orthorhombic Zr₂HfSiO₈ [Cmmm], vanadium atom occupying a Hf lattice site, 1 in 4
functional: DFT-PBE
total magnetic moment per cell: 1 Bohr magnetons

rhombohedral CdZnAsI [R3m]
functional: DFT-PBEsol
lowest zone-center optical phonon frequency (negative if imaginary): 36.55 cm^-1

rhombohedral Pb₄S₂SeTe [R3m], (112̄0) slab, 6.6 Å film
functional: BLYP
conduction band minimum below the vacuum level: 3.51 eV

BaCaGa8 [Cmmm]
functional: rSCAN
remark: doubtful: it includes the strain energy of another functional's geometry
formation energy: -0.43 eV per atom